MnRu₃Ir₂ in P2/m, #10 by DFT (r2SCAN) (remark: doubtful: it includes the strain energy of another functional's geometry) → energy of mixing from MnIr5 and MnRu5 in the P2/m structure -33.64 meV/atom